First-principles data

Formula & Case & Theory & TS N···H distance (bond cleavage) [Å] & TS imaginary mode frequency with a frozen slab (absolute value) [cm⁻¹] & net adsorbate charge at the transition state from Bader analysis [e] & Zero-point energy correction to the forward activation energy [eV] \\
\hline
NH3(a) → NH2(a) + H(a) on Ru(0001) precovered with 1.3 1,5-COD/nm² & 1.59 nm² cell, cod: 1,5-cyclooctadiene & rev-vdW-DF2 & 1.54 & 1155 & -0.30 & -0.25 \\